We ran DFT (PBEsol) on Ga$_{3}$AgFe$_{2}$ (P4/mmm) and found that its transverse speed of sound in a polycrystal is 2.429 km/s and its elastic Debye temperature is 344.1 K. When CdAgCuSiSe$_{2}$Te$_{2}$ (Aem2) is calculated with PET-OMat-S+D3(BJ) (machine-learned potential), the transverse speed of sound in a polycrystal is 1.647 km/s and the elastic Debye temperature is 185.9 K. When FePd3Ni4 (I4/mmm) is calculated with r2SCAN meta-GGA, the transverse speed of sound in a polycrystal is 2.886 km/s and the elastic Debye temperature is 414.3 K. When WCaSe$_{4}$ (I4$_{1}$/a) is calculated with DFT (PBEsol), the transverse speed of sound in a polycrystal is 1.188 km/s and the elastic Debye temperature is 134.3 K. We ran DFT (PBEsol) on Ti2MnF9 (P-3m1) and found that its transverse speed of sound in a polycrystal is 3.406 km/s and its elastic Debye temperature is 459.2 K. When ZrAl$_{2}$O$_{5}$ (Cmcm) is calculated with HISS, the transverse speed of sound in a polycrystal is 4.378 km/s and the elastic Debye temperature is 654.8 K. We ran DFT (PBEsol) on AlPt$_{4}$CoRu$_{2}$ (P4/mmm) (remark: not the ground state) and found that its transverse speed of sound in a polycrystal is 2.775 km/s and its elastic Debye temperature is 383.9 K. When CoW (Pmma) is calculated with HSE06 hybrid DFT, the transverse speed of sound in a polycrystal is 2.495 km/s and the elastic Debye temperature is 358.7 K. When In4AlPAs4 (Imm2) is calculated with r2SCAN meta-GGA, the transverse speed of sound in a polycrystal is 2.539 km/s and the elastic Debye temperature is 281.9 K. We ran PET-OMat-S (machine-learned potential) on HgAg$_{2}$GeSeTe$_{3}$ (Aem2) (Cm ordered phase, 42% dissimilar pairs) and found that its transverse speed of sound in a polycrystal is 1.444 km/s and its elastic Debye temperature is 152.5 K. We ran DFT (PBEsol) on CoVGe (P6$_{3}$mc) and found that its transverse speed of sound in a polycrystal is 3.187 km/s and its elastic Debye temperature is 455.1 K. When ULi$_{3}$O$_{4}$ (P2/c) is calculated with SevenNet-l3i5 (machine-learned potential), the transverse speed of sound in a polycrystal is 2.175 km/s and the elastic Debye temperature is 324.4 K. When Al$_{4}$NPAs$_{2}$ (P-4m2) is calculated with DFT (PBEsol), the transverse speed of sound in a polycrystal is 3.709 km/s and the elastic Debye temperature is 466.7 K. We ran SG4 on CuAuRb$_{2}$Se$_{2}$ (C2/m) and found that its transverse speed of sound in a polycrystal is 1.181 km/s and its elastic Debye temperature is 121.2 K. We ran DFT (PBEsol) on MnGe (P6/mmm) and found that its transverse speed of sound in a polycrystal is 3.532 km/s and its elastic Debye temperature is 478.0 K. We ran HSE06 hybrid DFT on LuCaSi$_{2}$ (Amm2) and found that its transverse speed of sound in a polycrystal is 3.313 km/s and its elastic Debye temperature is 390.6 K.